DFT results

| formula | space group | case | functional | result |
|---|---|---|---|---|
| cubic YZrPtPd | F$\bar{4}$3m | - | PBEsol | volume per atom 19 Å3/atom |
| trigonal SrIr$_2$O$_6$ | P$\bar{3}$1m | +3.6% shear strain between [11-20] and [1-100] | HSE06 | highest spin magnetic moment among all atomic sites 0.001 μB |
| orthorhombic NbIrAgPt | Pmmm | - | HSE06 | theoretical energy band gap 0.0 eV |
| hexagonal SrZn$_2$Ga$_3$ | P6/mmm | - | HSE06 | theoretical energy band gap 0.0 eV |